Simulation summary

With DFT-r2SCAN, we obtain for an O atom (bonded to 2 In, 1 Ga and 1 Zn; 3.38 Å from the defect) at an O vacancy holding one H (charge +1; as H on metal; the missing O was bonded to 2 In, 1 Ga and 1 Zn; nearest metals Ga at 1.8 Å, Zn at 2.1 Å, In at 2.2 Å, In at 2.5 Å and In at 3.4 Å) in amorphous In-Ga-Zn oxide (In:Ga:Zn = 3:2:1) (remark: such values missed their lab check; a learned potential made the glass) a ¹⁷O quadrupole coupling constant (C_Q) of 1.60 MHz and a η_Q of 0.85. Calculations on the F-La pair (Fᵢ–La_Hf) in baddeleyite-type HfO₂ (net charge -2 e) with DFT-r2SCAN (remark: such values missed their lab check) yield a defect-induced change in the 1s binding energy of one oxygen atom 2.0 Å from the center of the defect (initial-state model, relative to the perfect crystal) of -1.05 eV, a defect-induced change in the 1s binding energy of one oxygen atom 2.1 Å from the center of the defect (initial-state model, relative to the perfect crystal) of -0.83 eV, an initial-state O 1s ΔBE referenced to the defect-free host (1 atom, distance to defect center 2.7 Å, algebraic minimum over 2 nonequivalent sites at that distance) of -0.63 eV, an O 1s BE(defective) − BE(pristine), initial state only, single atom, higher-valued of 2 kinds of site at 2.7 Å from the defect centre of -0.52 eV, an initial-state O 1s ΔBE referenced to the defect-free host (1 atom, distance to defect center 2.9 Å, algebraic minimum over 2 nonequivalent sites at that distance) of -0.52 eV and an O 1s BE(defective) − BE(pristine), initial state only, single atom, higher-valued of 2 kinds of site at 2.9 Å from the defect centre of -0.25 eV. Calculations on gaseous NbCl5(OMe2)⁻ (doublet, anion of: pentachloro(dimethyl ether)niobium) with ωB97X-D3(BJ) yield a Hirshfeld charge of the niobium atom of 0.57 e, a Hirshfeld q_min(Cl) of -0.36 e, a maximum Hirshfeld atomic charge q_max(Cl) of -0.30 e, a Hirshfeld charge on the dimethyl ether ligand of 0.05 e, a Hirshfeld spin on Nb of 0.80 and a lowest spin population on an individual chlorine atom from Hirshfeld analysis of 0.00. Calculations on the aqueous cleavage of the Si-Si bond of Si(SiH3)3-SiH3 (a cluster model of silicon) by OH⁻ (3 further explicit waters, etchant at 1 mol/L, associative path) with LC-ωPBE-D3(BJ)/SMD//B3LYP-D4 (remark: this method missed its lab check; the change with temperature is unreliable) yield a decadic logarithm of the Eyring–Polanyi rate per bond in s⁻¹ at 80 °C with etchant at 1 mol dm⁻³ of 0.0.